DFT results

| formula | symmetry | system | functional | remark | result |
|---|---|---|---|---|---|
| β-YF3-type YF3(010)/Ru(0001) interface | - | - | r2SCAN+rVV10 with HSE06 band edges | - | φBn 4.05 eV |
| film of Nb(110) on hexagonal CdSe(10-10) | - | - | r2SCAN+rVV10 with HSE06 band edges | this method failed a lab check: a barrier's change between two metals on one substrate | φBn 0.136 eV; φBp 1.32 eV |
| film of Tl(0001) on CdTe(110), lattice match 3 | - | - | r2SCAN+rVV10 | - | shortest interatomic distance across the interface 3.03 Å; interface dipole Δ -0.932 eV |
| FeB2 (iron diboride) | Pnma | (101) slab, nonmagnetic calculation | r2SCAN | - | surface energy per unit area 2.9 J m⁻² |
| film of Pt(100) on BaTe2(112), lattice match 2 | - | - | r2SCAN+rVV10 | this method failed a lab check: work of separation | ideal work of separation 2.17 J m⁻² |
| ilmenite-type ZnTiO3(10−14)/Rh(001) interface | - | - | r2SCAN+rVV10 | this method failed a lab check: a work of adhesion's change between two substrates | ideal work of separation 1.56 J m⁻²; effective work of adhesion min(W_sep, 2γ_metal) 1.56 J m⁻²; wetting angle 119 deg |
| monolayer α-In2Se3 (tetrahedral In down) in contact with HfTe2 | - | - | r2SCAN+rVV10 | - | Wad (unrelaxed) 0.263 J m⁻²; monolayer–substrate separation 3.32 Å; work function Φ of the contact 4.88 eV; E_vac(with sheet) − E_vac(without sheet) 1.36 eV |
| In0.0625Ga0.9375As0.5Sb0.5/InGaAs (6.25% In) interface on a (001) In0.1875Ga0.8125As substrate | - | - | HSE06+SOC | - | calculated bandgap of the first layer 0.763 eV; calculated bandgap of the second layer 1.04 eV |
| Sc2SrTe4 | Pnma | - | r2SCAN | - | K0 47 GPa |
| film of TaB2(10-11) on BaSe(100) | - | - | r2SCAN+rVV10 | - | shortest interatomic distance across the interface 2.87 Å; interface dipole Δ 1.77 eV |
| film of TiSi(001) on Rh(100) | - | - | r2SCAN+rVV10 | - | ideal work of separation 4.65 J m⁻²; shortest interatomic distance across the interface 2.26 Å; contact potential difference Φ(film) − Φ(substrate) -1.20 eV |
| InGaN (12.5% In)/GaN interface on a (0001) GaN substrate | - | - | HSE06+SOC | - | band offset CBM(second layer) − CBM(first layer) 0.340 eV; calculated bandgap of the first layer 2.75 eV; calculated bandgap of the second layer 3.22 eV |
| BeTe(110) grown on CuInSe2(110) | - | - | r2SCAN+rVV10 with HSE06 band edges | - | band offset VBM(film) − VBM(substrate) -0.00406 eV; band offset CBM(film) − CBM(substrate) 1.64 eV |
| film of MnPt(001) on cubic CsPbBr3(100) | - | - | r2SCAN+rVV10 | this method failed a lab check: work of separation | ideal work of separation 0.859 J m⁻² |
| P-3m1 Sb2Te(0001) on F-43m GaSb(111)A | - | - | r2SCAN+rVV10 | - | shortest interatomic distance across the interface 2.71 Å |
| film of cubic SrZrO3(100) on SnO(001) | - | - | r2SCAN+rVV10 | - | ideal work of separation 0.414 J m⁻²; shortest interatomic distance across the interface 3.37 Å; interface dipole Δ -0.206 eV |